{"formula": "cobalt disilicide (CoSi2)", "sg": "Fm-3m, cubic", "case": "V_Co–Ar complex, Ar next to 8 Si", "xc": "r2SCAN+rVV10 on rescaled r2SCAN geometries", "remark": "not checked against measurements", "binding energy of interstitial argon to the vacancy excluding ZPE (positive for attraction) [eV]": 1.63, "vacancy trap binding energy for the argon interstitial (attraction positive, r2SCAN ZPVE included) [eV]": 1.62}
{"formula": "Ni2Si", "sg": "Pnma", "case": "Ar trapped at a vacancy of Si, Ar next to 10 Ni and 2 Si", "xc": "r2SCAN+rVV10 on rescaled r2SCAN geometries", "remark": "not checked against measurements; the whole cell distorts with the interstitial, so it may depend much on the cell's size; the small cell strains the interstitial, raising its energy", "binding energy of interstitial argon to the vacancy excluding ZPE (positive for attraction) [eV]": 5.11, "vacancy trap binding energy for the argon interstitial (attraction positive, r2SCAN ZPVE included) [eV]": 5.12}